Computed values

Task: estimate the DFT-PBE result for AlIn₄Sb₅ [Imm2, no. 44] (using the Ga₄AlSb₅ cell parameters).
Answer: mean NN distance 2.663 Å and average distance from the In site to its 4 nearest neighbors 2.724 Å